First-principles data

Crystal & Symmetry & Case & Method & Remark & Result \\
\hline
tetragonal MoSi2 & I4/mmm & Os diffusion by exchange with a vacancy, occupying the Mo lattice site, associated with a missing Mo atom & RPBE on r2SCAN geometries & the same calculation in r2SCAN missed its lab check; may not be converged with the cell's size; an upper bound & activation energy of diffusion at a fixed vacancy concentration 5.62 eV \\
wurtzite GaN & - & point defect Ir_{Ga}, charge 0, spin 1, about Cs symmetry, nucleus: Ga with 4 N at 1.94 to 1.97 Å, 3.26 Å from the atom with the most spin & HSE06 & - & nuclear quadrupole coupling constant (NQCC) of gallium-69 6.47 MHz; asymmetry of the EFG tensor 0.80; net spin within the atom's Voronoi cell 0.004 electrons; PAW-sphere s spin population of the atom 0.002 electrons; spin-up minus spin-down p occupation in the atom's PAW sphere 0.003 electrons \\